{"compound": "triclinic AgC2S2O6F6 (0 1 0) surface", "space_group": "P-1", "system": "outermost layer O, subsurface F", "method": "r²SCAN+rVV10", "m_loc of the uppermost Ag sites [Bohr magnetons]": 0.46}
{"compound": "monoclinic CuZn3O9P2 (1 1 0) surface", "space_group": "C2/m", "system": "outermost layer O, subsurface O", "method": "r²SCAN", "m_loc of the uppermost Cu sites [Bohr magnetons]": 0.67}